With r2SCAN meta-GGA, we obtain for Ba2(AsO4)F [P21/c] a mass density of 4.88 g/cc, an energy above the lowest-energy combination of other phases of 29 meV/atom and a cohesive energy of the solid of 5.21 eV per atom. Calculations on Ba2Sc2Te5 [Cmcm] with r2SCAN meta-GGA yield a mass density of 5.24 g/cc, an energy above the lowest-energy combination of other phases of 93 meV/atom and a cohesive energy of the solid of 4.28 eV per atom. With r2SCAN meta-GGA, we obtain for BaMg3O4 [Pmmn] a mass density of 4.50 g/cc, an energy above the lowest-energy combination of other phases of 57 meV/atom and a cohesive energy of the solid of 5.18 eV per atom. Calculations on γ-Ca2SiO4 with r2SCAN meta-GGA yield a mass density of 2.98 g/cc, an energy above the lowest-energy combination of other phases of -24 meV/atom and a cohesive energy of the solid of 6.21 eV per atom. Experimentally, it has a density of 2.94 g/cm³ (γ, olivine type). Calculations on Ac2Ni3O9 [I23] with r2SCAN meta-GGA yield a mass density of 7.35 g/cc, an energy above the lowest-energy combination of other phases of 25 meV/atom and a cohesive energy of the solid of 5.25 eV per atom. With r2SCAN meta-GGA, we obtain for Mo2Mn4Ga3C3 [Cmcm] a mass density of 7.38 g/cc, a cohesive energy of the solid of 4.77 eV per atom and a total density of states (TDOS) at EF of 0.358 per eV per atom. Calculations on Sr2MnOS3 [P1] with r2SCAN meta-GGA yield a mass density of 3.55 g/cc, an energy above the lowest-energy combination of other phases of 59 meV/atom and a cohesive energy of the solid of 4.66 eV per atom. With r²SCAN+rVV10, we obtain for Zr2WO7 [Pc] a mass density of 6.59 g/cc, an energy above the lowest-energy combination of other phases of 34 meV/atom and a cohesive energy of the solid of 7.21 eV per atom.